Computed values

compound  space group  system  functional  remark  result
orthorhombic Ni2Pt3Co3  Immm, orthorhombic  -  DFT (LDA)  -  density of states within about 0.2 eV of the Fermi level 1.320 states/eV per atom; spin polarisation near the Fermi level -61.68 %; largest spin moment on one atom 1.721 μB
trigonal CoMgK2H6 (11-20)  P-3m1, trigonal  film thickness 5.7 Å  r2SCAN+rVV10  -  density of states within about 0.2 eV of the Fermi level 0.431 states/eV per atom
tetragonal ZnPt2ScSr (100)  I-4m2, tetragonal  film thickness 8.3 Å  r2SCAN+SOC  -  density of states within about 0.2 eV of the Fermi level 0.446 states/eV per atom
tetragonal CuNi4Co (101)  P4/mmm, tetragonal  film thickness 7.2 Å  DFT-PBEsol  -  density of states within about 0.2 eV of the Fermi level 1.368 states/eV per atom; spin polarisation near the Fermi level -75.16 %; largest spin moment on one atom 1.853 μB
rhombohedral NiPtCoFe (11-20)  R3m, rhombohedral  film thickness 3.9 Å  hybrid DFT (HSE06)  doubtful: the run may have ended in a false, metastable or unconverged electronic or spin state  density of states within about 0.2 eV of the Fermi level 0.250 states/eV per atom; spin polarisation near the Fermi level 2.73 %; largest spin moment on one atom 3.347 μB
hexagonal InZnMg  P-6m2, hexagonal  -  r2SCAN+SOC  -  density of states within about 0.2 eV of the Fermi level 0.329 states/eV per atom; mean Fermi velocity 12.47 10⁵ m/s
orthorhombic ZnIr6Ti5 (001)  Immm, orthorhombic  film thickness 18.5 Å  DFT (LDA)  -  density of states within about 0.2 eV of the Fermi level 0.800 states/eV per atom
tetragonal NbY4N5  I4, tetragonal  -  DFT (r2SCAN)  -  density of states within about 0.2 eV of the Fermi level 0.282 states/eV per atom